Simulation summary

Q: What does PBEsol give for a (11-20)-oriented RuCo3Cu surface (space group R3m, No. 160) (5.1 Å thick film)?
A: The electron work function is 4.52 eV.